DFT results

At the MACE-MPA-0 (machine-learned potential) level, YInO3 in Pnma shows a bulk elastic modulus of 147 GPa.
According to HSE06+D3(BJ), Pb$_{\mathrm{In}}$ (site 1 of 2) in Ga$_2$In$_2$SeTe$_3$ in #156 (1 in every 8 substituted) (remark: doubtful: it includes the strain energy of another functional's geometry) has a substitution energy E$_{sub}$ of 1.2 eV.
According to SevenNet-0 (machine-learned potential), Hf$_{\mathrm{Ca}}$ in Ca$_2$Pd$_2$Si in #43 (1 in every 12 substituted) has a substitution energy E$_{sub}$ of 0.9 eV.
At the HSEsol level, I$_2$Na$_4$O in #139 shows a theoretical largest E$_g$ near the Fermi energy of 3.589 eV and a theoretical HOMO-LUMO energy gap ΔE$_{HL}$ of 3.589 eV.
According to r²SCAN, the (100) Ge$_3$Sn surface in #5 (H-terminated 10.4 Å slab) has an electron affinity χ of 3.7 eV.
At the r2SCAN+D3(BJ) level, a sheet of Hf2NbTe6 in C2/m (2 layers) shows a cleavage energy E$_{cl}$ of 0.4 J/m2.
At the vdW-DF3-opt2 level, Pt$_{\mathrm{Hg}}$ in cinnabar-type HgSe (1 in every 12 substituted) (remark: doubtful: it includes the strain energy of another functional's geometry) shows a substitution energy E$_{sub}$ of 0.7 eV.
According to r²SCAN, the (001) BaIn$_6$Ir$_4$ surface in #121 (9.9 Å slab) has an E$_{vac}$ − E$_F$ of 4.0 eV.
According to HSE, the (100) AgIn$_2$PSe$_2$ surface in #119 (4.2 Å slab) has a theoretical band gap of 1.2 eV.
According to r²SCAN, Pb7HgTe8 in Pmmm has a theoretical largest E$_g$ near the Fermi energy of 0.235 eV and a theoretical HOMO-LUMO energy gap ΔE$_{HL}$ of 0.235 eV.
At the PBEsol+U+SOC level, Gd$_{\mathrm{Nb}}$ (12-fold site) in Nb$_5$Se$_4$ in #87 (1 in every 15 substituted) shows a near-Fermi-level density of states (DOS, window half-width ≈ 0.4 eV) of 0.576 states/eV per atom, a net spin magnetic moment per cell of 7.107 Bohr magnetons, a largest on-site spin moment of 6.889 Bohr magnetons and a maximum absolute m$_{orb}$ over all atomic sites of 0.000 Bohr magnetons.
At the r²SCAN level, CoGa$_2$ in #70 shows a V/N of 14 Å³/atom.
According to r²SCAN, a neutral C interstitial in RuCoAl2 in Pmm2 (24-atom cell, from the pure elements) has a formation enthalpy of 1.9 eV.
According to AM05, Vac$_{\mathrm{P}}^{0}$ (site 1 of 2) in Mg$_2$NaP$_2$Rb in #99 (supercell size: 24 atoms, reference: pure elements) (remark: doubtful: it includes the strain energy of another functional's geometry) has a formation enthalpy of 3.2 eV.
According to GGA-PBEsol, Vac$_{\mathrm{Al}}^{0}$ in AlCo$_3$Ga$_2$ in #123 (supercell size: 24 atoms, reference: pure elements) has a formation enthalpy of 3.2 eV.
According to HISS, AgCr$_4$S$_8$Zn in #216 has a largest on-site spin moment of 2.952 Bohr magnetons.